Br4Cl8CsRb3Te2 (space group P-4m2) by PBEsol → direction-averaged optical dielectric constant 3.675, n∞ (orientational average) 1.917, refractive index difference ne − no 0.112
Cu3AgAl4O8 (space group R-3m) by r2SCAN+D4 → direction-averaged optical dielectric constant 5.269, n∞ (orientational average) 2.296
Br6LaRbTl2 (space group R3) by PBEsol → direction-averaged optical dielectric constant 3.493, n∞ (orientational average) 1.869
Ge4N4OS (space group Cm) by AK13 → direction-averaged optical dielectric constant 4.142, n∞ (orientational average) 2.035